Simulation summary

## MgAg8Sn2 (C2/m), (110) surface, 11.8 Å film
vdW-DF2 results
electron work function: 4.21 eV

## Cu2AgMg (I4/mmm), (100) surface plane, thickness t = 3.8 Å
DFT (PBEsol) results
electron work function: 4.00 eV

## Ca4Sr8Ba (I4/m), (100) surface plane, thickness t = 14.8 Å
r2SCAN+SOC results
electron work function: 2.59 eV

## AlZnCuNi (F-43m), (110) surface plane, thickness t = 8.2 Å
DFT (PBEsol) results
electron work function: 4.76 eV

## Co3WTi2Ge3 (Amm2), (010) surface plane, thickness t = 15.7 Å
r2SCAN meta-GGA results
remark: doubtful
electron work function: 3.87 eV

## Sn2AuNi2Sb2 (R-3m), (0001) surface plane, thickness t = 8.8 Å
DFT-LDA results
electron work function: 4.62 eV

## ZnNi5Pt6 (Immm), (001) surface plane, thickness t = 11.4 Å
r2SCAN meta-GGA results
remark: doubtful
electron work function: 5.18 eV

## Ga2Ti2Hf (P4/mbm), (100) surface plane, thickness t = 7.2 Å
HSE06 hybrid DFT results
electron work function: 4.04 eV

## FeIrPt6 (I4/mmm), (100) surface, 5.8 Å film
r2SCAN meta-GGA results
electron work function: 5.49 eV

## Bi4AuPd2 (R-3m), (10-11) surface plane, thickness t = 7.8 Å
HISS results
remark: doubtful
electron work function: 4.37 eV

## FeCoNi4 (Pmm2), (110) surface, 8.0 Å film
HSE06 hybrid DFT results
remark: doubtful
electron work function: 4.46 eV

## InPt3Rh, slab model of the (001) surface, ~8 Å slab cut parallel to the {110} planes of the tetragonal parent structure
HISS+SOC results
remark: doubtful: this k-mesh is coarse for a metal
electron work function: 5.05 eV

## Zr6C3O2 (C2/m), (110) surface plane, thickness t = 14.1 Å
r2SCAN meta-GGA results
electron work function: 3.27 eV

## NiCo, slab model of the (001) surface, thickness ≈ 8 Å, indexed as {10-11} in the underlying hexagonal cell, Mn substituted for the outermost Co
vdW-DF results
electron work function: 4.65 eV

## FeCo4 (R-3m), (0001) surface, 8.0 Å film
optB88-vdW results
electron work function: 4.02 eV

## TiMo (Pmmn), (001) surface, 8.9 Å film
r2SCAN+rVV10 results
electron work function: 4.70 eV

## ordered ScAs0.5Sb0.5 (P4/mmm), (110) surface plane, thickness t = 16.9 Å
rMS-RPBEl results
electron work function: 4.19 eV

## Al3Ga2CuY3 (P-62m), (10-10) surface plane, thickness t = 17.9 Å
DFT (PBEsol) results
electron work function: 3.28 eV

## BiIn2Sr (Pmmn), (001) surface plane, thickness t = 15.2 Å
HSE06 hybrid DFT results
electron work function: 3.39 eV

## ZnRhSc2 (Fm-3m), (110) surface plane, thickness t = 9.2 Å
HSE06 hybrid DFT results
electron work function: 3.62 eV

## Mg5In6Al (Immm), (001) surface, 20.4 Å film
HSE06 hybrid DFT results
electron work function: 3.93 eV

## Al2CuRu (Fm-3m), (110) surface plane, thickness t = 6.3 Å
r2SCAN+SOC results
electron work function: 4.79 eV

## ordered Hf2In0.5Ga0.5N (P-6m2), (11-20) surface plane, thickness t = 8.0 Å
r2SCAN+SOC results
electron work function: 3.40 eV

## WRu5Al4 (P4/mmm), (110) surface, 8.4 Å film
HSE06 hybrid DFT results
electron work function: 4.80 eV